Relaxed structures from a DFT study of Be on Ga's site at the As core of the perfect 60° dislocation in GaAs (F-43m)

They can include metastable forms and reference structures, such as a clean host or a free molecule. Learned potentials proposed many of the starting structures, and made any amorphous part.

The defect in the dipole's cell (As288BeGa287, charge +1), relaxed in r2SCAN:
576
Lattice="18.9511 -19.7375 -0.8986 22.6495 19.7375 0.508 0 0 16.0337" pbc="T T T"
As 24.822 -0.434 -0.226
As 23.01 -3.712 0.01
Ga 18.324 -2.875 -0.009
Ga 25.318 -2.872 0.014
Ga 23.183 -6.178 0.139
As 16.079 -3.744 0.078
As 20.67 -16.872 0.199
Ga 23.069 -16.061 0.169
As 23.208 -13.584 0.226
Ga 25.573 -12.791 0.236
As 25.615 -10.291 0.226
Ga 20.935 -9.461 0.22
As 20.873 -6.996 0.161
As 27.955 -6.919 0.208
Ga 16.263 -6.186 0.22
As 30.332 -3.435 0.19
Ga 16.13 -16.036 0.264
As 16.281 -13.579 0.329
Ga 18.589 -12.746 0.263
As 18.627 -10.287 0.268
Ga 27.955 -9.439 0.272
Ga 30.297 -5.991 0.274
Ga 14.068 -9.471 0.387
As 14.003 -7.047 0.391
Ga 11.622 -3.005 0.435
As 11.124 -0.644 0.413
As 11.784 -10.28 0.514
Ga 32.87 -2.739 0.496
Ga 9.459 -6.335 0.616
As 7.155 -7.048 0.725
As 9.432 -3.951 0.728
As 40.426 -0.438 0.661
As 33.5 -0.318 0.741
Ga 35.91 0.447 0.694
As 36.465 2.871 0.839
Ga 5.174 -2.858 0.865
As 5.714 -0.443 1.034
Ga 8.143 0.343 1.025
Ga 1.207 0.429 1.026
Ga 32.145 3.971 1.009
Ga 34.447 7.051 0.962
As 8.845 2.749 1.15
As 29.908 3.111 1.148
As 32.135 6.359 1.064
Ga 27.565 7.075 1.244
Ga 29.814 10.284 1.165
Ga 11.365 3.456 1.269
As 11.322 6.008 1.253
Ga 13.654 6.927 1.328
As 13.658 9.448 1.277
As 27.523 9.495 1.26
Ga 16 10.273 1.35
Ga 25.328 13.591 1.337
Ga 25.451 3.741 1.419
As 18.409 6.153 1.411
As 25.316 6.186 1.357
Ga 20.714 6.982 1.407
As 20.669 9.444 1.378
Ga 22.973 10.281 1.351
As 23.025 12.738 1.38
As 16.059 12.761 1.356
Ga 18.417 13.557 1.397
As 25.501 16.04 1.418
As 14.445 -0.53 1.545
As 16.259 2.838 1.469
As 23.214 2.858 1.51
Ga 18.559 3.687 1.498
As 18.611 16.022 1.461
Ga 20.983 16.864 1.466
Ga 16.675 0.39 1.675
Ga 23.62 0.418 1.735
As 21.361 -0.442 1.752
As 28.274 -0.358 1.777
As 19.507 -3.716 2.019
Ga 21.79 -2.885 1.983
As 26.598 -3.658 2.064
Ga 14.916 -2.913 2.066
Ga 28.945 -2.772 2.123
Ga 30.27 0.902 2.069
Ga 19.556 -16.032 2.21
Ga 22.057 -12.752 2.231
As 22.1 -10.281 2.226
Ga 24.431 -9.467 2.221
As 17.415 -7.01 2.227
As 24.389 -6.986 2.159
Ga 19.698 -6.174 2.157
Ga 26.714 -6.139 2.187
As 17.211 -16.883 2.256
As 19.721 -13.57 2.261
Ga 15.187 -12.725 2.346
As 29.119 -10.317 2.295
Ga 17.487 -9.459 2.277
As 31.472 -6.886 2.308
As 15.199 -10.288 2.379
Ga 12.866 -6.257 2.417
As 12.733 -3.848 2.412
Ga 10.636 -9.505 2.538
Ga 33.848 -6.122 2.455
As 34.007 -3.637 2.507
As 10.602 -7.105 2.593
Ga 36.441 -2.861 2.569
As 36.966 -0.429 2.687
Ga 39.35 0.42 2.67
Ga 6.07 -6.203 2.752
Ga 8.451 -3.076 2.793
Ga 32.572 0.731 2.789
As 6.152 -3.776 2.858
Ga 35.468 3.795 2.862
As 35.543 6.219 2.947
As 2.274 -0.418 3.035
Ga 4.663 0.424 3.044
As 33.177 3.086 2.983
As 9.041 -0.711 3.078
As 5.219 2.854 3.1
Ga 7.664 3.62 3.137
Ga 31.001 7.117 3.091
As 30.965 9.518 3.148
Ga 28.767 3.904 3.17
As 7.768 6.111 3.163
As 28.721 6.311 3.231
Ga 10.145 6.89 3.235
As 12.672 2.709 3.313
As 24.112 9.455 3.349
Ga 12.486 10.319 3.26
Ga 26.394 10.306 3.279
As 26.422 12.741 3.328
Ga 13.135 0.238 3.427
As 26.602 2.912 3.429
Ga 14.989 3.638 3.427
As 14.881 6.124 3.357
As 21.885 6.158 3.416
Ga 17.207 6.966 3.4
Ga 24.164 7.006 3.365
As 17.179 9.444 3.363
Ga 19.507 10.264 3.381
As 19.568 12.731 3.398
Ga 21.897 13.565 3.392
Ga 24.431 16.888 3.433
As 19.77 2.856 3.526
Ga 22.044 3.702 3.499
As 22.093 16.024 3.459
As 17.898 -0.443 3.724
Ga 20.161 0.409 3.717
Ga 27.044 0.495 3.729
As 24.821 -0.434 3.783
As 23.008 -3.714 4.018
Ga 18.326 -2.878 4.002
Ga 25.317 -2.873 4.023
Ga 23.182 -6.181 4.149
As 16.082 -3.747 4.093
As 20.655 -16.866 4.216
Ga 23.04 -16.038 4.211
As 23.199 -13.568 4.244
As 25.61 -10.281 4.241
Ga 20.936 -9.465 4.231
As 20.873 -6.999 4.17
As 27.955 -6.922 4.215
Ga 16.263 -6.188 4.231
As 30.331 -3.436 4.198
Ga 16.134 -16.035 4.274
As 16.283 -13.578 4.338
Ga 25.563 -12.773 4.263
Ga 18.592 -12.747 4.274
As 18.627 -10.287 4.278
Ga 27.955 -9.443 4.281
Ga 30.296 -5.994 4.281
Ga 14.068 -9.473 4.399
As 14.004 -7.05 4.407
Ga 11.631 -3.001 4.432
As 11.121 -0.63 4.398
As 11.781 -10.275 4.524
Ga 32.869 -2.739 4.504
Ga 9.469 -6.357 4.63
As 7.159 -7.05 4.733
As 40.422 -0.436 4.667
As 33.5 -0.318 4.749
Ga 35.91 0.448 4.701
As 9.458 -3.977 4.761
As 36.468 2.872 4.847
Ga 5.165 -2.858 4.885
Ga 1.197 0.435 5.043
Ga 32.145 3.97 5.017
Ga 34.446 7.055 4.971
As 5.699 -0.443 5.069
Ga 8.125 0.333 5.07
As 8.827 2.743 5.15
As 32.135 6.358 5.072
As 29.908 3.11 5.156
Ga 29.815 10.282 5.173
Ga 11.357 3.451 5.276
As 11.318 6.003 5.261
Ga 13.652 6.923 5.337
Ga 27.566 7.075 5.252
As 13.657 9.445 5.285
As 27.523 9.494 5.267
Ga 25.327 13.589 5.347
Ga 25.452 3.741 5.427
As 18.407 6.152 5.418
As 25.317 6.186 5.365
Ga 20.712 6.981 5.414
As 20.668 9.444 5.385
Ga 16 10.271 5.358
Ga 22.972 10.281 5.36
As 23.024 12.738 5.388
As 16.059 12.76 5.363
Ga 18.418 13.557 5.404
As 25.497 16.04 5.43
As 16.255 2.837 5.474
As 23.215 2.858 5.518
Ga 18.557 3.686 5.503
As 18.614 16.023 5.466
Ga 20.989 16.864 5.471
As 14.439 -0.533 5.557
Ga 16.671 0.389 5.679
Ga 23.621 0.418 5.745
As 21.363 -0.442 5.762
As 28.274 -0.358 5.785
As 19.508 -3.717 6.03
Ga 21.79 -2.885 5.992
As 26.598 -3.659 6.071
Ga 14.914 -2.915 6.079
Ga 28.945 -2.773 6.131
Ga 30.271 0.902 6.077
Ga 19.555 -16.032 6.235
As 22.1 -10.281 6.241
Ga 24.431 -9.467 6.24
As 17.414 -7.008 6.239
As 24.389 -6.986 6.171
Ga 19.698 -6.174 6.166
Ga 26.714 -6.14 6.195
As 17.21 -16.884 6.269
As 19.721 -13.571 6.275
Ga 22.057 -12.752 6.257
As 29.119 -10.32 6.304
Ga 17.486 -9.458 6.287
As 31.472 -6.887 6.316
Ga 15.187 -12.724 6.357
As 15.198 -10.287 6.391
Ga 12.861 -6.247 6.428
As 12.725 -3.835 6.427
Ga 33.848 -6.123 6.462
As 34.007 -3.637 6.514
Ga 10.636 -9.505 6.553
As 10.602 -7.105 6.617
Ga 36.441 -2.861 6.575
As 36.965 -0.43 6.694
Ga 39.348 0.42 6.682
Ga 6.069 -6.207 6.759
Ga 8.449 -3.083 6.805
Ga 32.572 0.731 6.797
As 6.15 -3.78 6.869
Ga 35.468 3.795 6.869
As 2.256 -0.419 7.047
As 33.177 3.086 6.991
As 35.543 6.219 6.954
As 9.02 -0.718 7.11
Ga 4.636 0.425 7.075
As 5.215 2.851 7.116
Ga 31.001 7.117 7.099
Ga 7.665 3.609 7.155
Ga 28.767 3.903 7.178
As 7.767 6.103 7.175
As 28.722 6.31 7.239
Ga 10.143 6.887 7.247
As 30.965 9.517 7.156
As 12.673 2.713 7.319
Ga 12.486 10.318 7.268
Ga 26.393 10.305 7.287
As 26.421 12.739 7.337
Ga 13.125 0.242 7.434
As 26.603 2.912 7.437
Ga 14.99 3.641 7.433
As 14.881 6.126 7.365
As 21.885 6.158 7.423
Ga 17.207 6.967 7.408
Ga 24.164 7.005 7.372
As 17.179 9.444 7.371
As 24.112 9.454 7.357
Ga 19.506 10.264 7.389
As 19.566 12.73 7.406
Ga 21.894 13.564 7.401
Ga 24.423 16.887 7.447
As 19.77 2.856 7.532
Ga 22.045 3.701 7.505
As 22.088 16.022 7.467
As 17.893 -0.441 7.731
Ga 20.158 0.409 7.725
Ga 27.045 0.495 7.738
As 24.823 -0.434 7.791
As 23.01 -3.712 8.027
Ga 18.324 -2.876 8.011
Ga 25.319 -2.872 8.031
As 16.077 -3.739 8.108
As 20.666 -16.873 8.232
Ga 20.935 -9.461 8.241
As 20.873 -6.996 8.179
As 27.956 -6.922 8.223
Ga 16.26 -6.182 8.243
Ga 23.182 -6.178 8.158
As 30.332 -3.436 8.206
Ga 23.066 -16.061 8.251
Ga 16.13 -16.037 8.284
As 16.281 -13.58 8.347
As 23.207 -13.584 8.262
Ga 25.574 -12.796 8.289
Ga 18.589 -12.746 8.285
As 18.627 -10.287 8.287
As 25.615 -10.295 8.255
Ga 27.955 -9.442 8.289
Ga 30.297 -5.993 8.289
Ga 14.067 -9.465 8.41
As 13.999 -7.039 8.42
Ga 11.613 -2.982 8.449
As 11.107 -0.61 8.405
As 11.784 -10.279 8.533
Ga 32.87 -2.739 8.511
Ga 9.46 -6.337 8.648
As 7.155 -7.051 8.742
As 40.416 -0.439 8.677
Ga 35.911 0.447 8.71
As 9.438 -3.953 8.795
As 33.501 -0.318 8.757
Ga 5.161 -2.861 8.899
As 36.465 2.871 8.855
Ga 32.145 3.971 9.026
Ga 34.448 7.052 8.98
As 5.668 -0.447 9.083
Ga 8.103 0.298 9.119
Ga 1.192 0.43 9.065
As 32.135 6.36 9.081
As 8.838 2.714 9.151
As 29.908 3.111 9.165
Ga 29.815 10.282 9.18
Ga 11.355 3.448 9.283
As 11.321 6.003 9.271
Ga 13.653 6.926 9.345
Ga 27.566 7.074 9.26
As 13.657 9.447 9.292
As 27.523 9.493 9.275
Ga 25.451 3.74 9.435
As 18.41 6.154 9.425
As 25.316 6.185 9.373
Ga 20.714 6.982 9.421
As 20.668 9.443 9.393
Ga 16 10.272 9.366
Ga 22.971 10.279 9.368
As 23.021 12.735 9.396
As 16.058 12.76 9.371
Ga 18.416 13.556 9.412
Ga 25.323 13.587 9.356
As 25.491 16.035 9.438
As 16.262 2.843 9.479
As 23.214 2.858 9.526
Ga 18.562 3.688 9.509
As 18.609 16.021 9.474
Ga 20.981 16.862 9.479
As 14.427 -0.515 9.575
Ga 16.668 0.393 9.686
As 21.361 -0.441 9.77
As 28.274 -0.358 9.793
Ga 23.621 0.418 9.753
As 19.51 -3.715 10.037
Ga 21.791 -2.883 10.001
As 26.6 -3.658 10.08
Ga 14.908 -2.9 10.093
Ga 28.946 -2.772 10.139
Ga 30.271 0.903 10.085
Ga 19.554 -16.036 10.241
As 22.1 -10.28 10.247
Ga 24.431 -9.465 10.243
As 17.416 -7.008 10.246
As 24.389 -6.985 10.178
Ga 19.699 -6.172 10.174
Ga 26.716 -6.14 10.203
As 17.209 -16.886 10.277
As 19.72 -13.573 10.282
Ga 22.056 -12.75 10.261
As 29.121 -10.314 10.31
Ga 17.486 -9.458 10.295
As 31.473 -6.883 10.324
Ga 15.186 -12.726 10.364
As 15.199 -10.288 10.397
Ga 12.856 -6.23 10.441
As 12.715 -3.81 10.444
Ga 33.85 -6.12 10.47
As 34.008 -3.636 10.523
Ga 10.637 -9.506 10.559
As 10.604 -7.106 10.62
Ga 36.443 -2.861 10.585
As 36.965 -0.43 10.704
Ga 39.348 0.417 10.692
Ga 6.059 -6.21 10.764
Ga 8.394 -3.046 10.831
Ga 32.572 0.73 10.806
As 6.109 -3.796 10.895
Ga 35.467 3.793 10.878
As 33.176 3.086 11
As 35.543 6.217 10.964
As 2.259 -0.432 11.054
As 5.257 2.802 11.141
Ga 31.001 7.12 11.108
Ga 4.668 0.352 11.164
Ga 7.732 3.547 11.198
Ga 28.767 3.905 11.187
As 7.786 6.065 11.196
As 28.721 6.312 11.248
As 30.965 9.52 11.165
As 8.784 -0.665 11.254
As 12.687 2.77 11.346
Ga 10.148 6.895 11.255
Ga 12.489 10.324 11.275
Ga 26.389 10.299 11.294
As 26.414 12.729 11.345
As 26.602 2.913 11.446
Ga 15.01 3.659 11.439
As 14.892 6.141 11.373
As 21.883 6.156 11.432
Ga 17.215 6.973 11.415
Ga 24.162 7.002 11.38
As 17.182 9.45 11.38
As 24.108 9.45 11.365
Ga 19.508 10.265 11.397
As 19.564 12.73 11.414
Ga 21.891 13.561 11.409
Ga 13.173 0.329 11.469
As 19.768 2.857 11.542
Ga 22.043 3.7 11.515
As 22.079 16.018 11.473
Ga 24.41 16.883 11.455
As 17.892 -0.44 11.738
Ga 20.157 0.41 11.733
Ga 27.045 0.496 11.746
As 24.823 -0.434 11.799
As 23.01 -3.711 12.035
Ga 18.328 -2.874 12.018
Ga 25.319 -2.872 12.039
As 16.083 -3.742 12.108
As 20.67 -16.876 12.234
Ga 23.07 -16.056 12.225
Ga 20.935 -9.461 12.247
As 20.874 -6.996 12.187
As 27.956 -6.921 12.232
Ga 16.263 -6.185 12.249
Ga 23.183 -6.178 12.165
As 30.332 -3.435 12.215
As 11.077 -0.619 12.206
Ga 16.129 -16.037 12.291
As 23.208 -13.58 12.261
Ga 25.575 -12.787 12.277
Ga 18.589 -12.747 12.291
As 18.627 -10.287 12.294
As 25.615 -10.289 12.256
Ga 27.956 -9.441 12.297
Ga 30.297 -5.992 12.298
As 16.281 -13.58 12.355
Ga 14.067 -9.47 12.413
As 14.003 -7.045 12.419
As 11.783 -10.279 12.541
Ga 11.578 -2.993 12.473
Ga 32.87 -2.739 12.52
Ga 9.459 -6.35 12.648
As 40.421 -0.439 12.688
Ga 35.91 0.446 12.719
As 7.151 -7.047 12.75
As 9.418 -3.967 12.781
As 33.5 -0.318 12.766
Ga 5.069 -2.834 12.9
As 36.464 2.87 12.864
Ga 32.144 3.971 13.035
Ga 34.447 7.052 12.988
As 5.844 -0.559 13.051
Ga 1.201 0.423 13.068
As 32.134 6.359 13.09
Be 9.305 0.46 13.161
As 9.015 2.697 13.173
As 29.907 3.111 13.174
Ga 29.813 10.285 13.191
Ga 11.381 3.556 13.307
As 11.36 6.071 13.281
Ga 27.565 7.075 13.269
As 13.671 9.471 13.302
As 27.521 9.494 13.284
Ga 25.451 3.741 13.444
As 18.407 6.152 13.436
As 25.316 6.186 13.382
Ga 13.68 6.961 13.356
Ga 20.711 6.977 13.431
As 20.663 9.437 13.403
Ga 16.01 10.285 13.375
Ga 22.964 10.27 13.377
As 23.008 12.722 13.406
As 16.064 12.77 13.381
Ga 18.421 13.562 13.422
Ga 25.307 13.564 13.364
As 25.449 15.999 13.447
As 16.257 2.843 13.493
As 23.214 2.858 13.535
Ga 18.559 3.686 13.522
As 18.614 16.025 13.484
Ga 20.986 16.864 13.49
As 14.422 -0.516 13.579
Ga 16.666 0.395 13.693
As 21.362 -0.441 13.777
As 28.274 -0.358 13.802
Ga 23.621 0.418 13.761
As 19.51 -3.715 14.045
Ga 21.792 -2.883 14.009
As 26.6 -3.658 14.088
Ga 14.909 -2.907 14.085
Ga 28.946 -2.772 14.148
Ga 30.27 0.903 14.094
Ga 19.554 -16.035 14.238
Ga 24.432 -9.465 14.248
As 24.389 -6.984 14.185
Ga 19.699 -6.173 14.181
Ga 26.715 -6.139 14.211
As 17.209 -16.885 14.283
As 19.72 -13.572 14.287
Ga 22.056 -12.75 14.26
As 22.1 -10.279 14.253
As 29.121 -10.31 14.323
Ga 17.487 -9.459 14.301
As 17.417 -7.009 14.252
As 31.474 -6.882 14.334
Ga 15.186 -12.726 14.371
As 15.199 -10.289 14.403
Ga 12.859 -6.244 14.437
As 12.722 -3.828 14.437
Ga 33.85 -6.12 14.481
As 34.008 -3.635 14.533
Ga 10.636 -9.507 14.567
As 10.602 -7.107 14.626
Ga 36.443 -2.86 14.595
As 36.966 -0.429 14.713
Ga 39.35 0.418 14.7
Ga 6.073 -6.188 14.779
Ga 8.429 -2.994 14.801
Ga 32.571 0.73 14.814
As 6.141 -3.764 14.861
Ga 35.467 3.793 14.886
Ga 4.708 0.355 14.978
As 33.176 3.086 15.008
As 35.543 6.217 14.972
As 9.101 -0.639 15.06
As 2.283 -0.432 15.061
As 5.264 2.807 15.105
Ga 7.734 3.564 15.12
Ga 31 7.118 15.117
Ga 28.767 3.904 15.195
As 7.786 6.077 15.175
As 30.964 9.519 15.173
As 12.678 2.729 15.335
As 28.721 6.311 15.256
Ga 10.149 6.901 15.262
Ga 12.489 10.325 15.286
Ga 26.394 10.308 15.305
As 14.888 6.13 15.384
As 21.884 6.158 15.441
Ga 17.21 6.969 15.428
Ga 24.164 7.006 15.39
As 17.18 9.447 15.389
As 24.113 9.455 15.374
Ga 19.506 10.264 15.407
As 19.565 12.729 15.425
As 26.426 12.742 15.353
Ga 21.891 13.562 15.42
Ga 13.118 0.251 15.47
As 26.602 2.912 15.455
Ga 14.992 3.641 15.458
Ga 22.044 3.701 15.524
As 22.081 16.019 15.49
Ga 24.413 16.885 15.463
As 19.769 2.857 15.552
As 17.891 -0.44 15.745
Ga 20.157 0.409 15.74
Ga 27.045 0.495 15.754
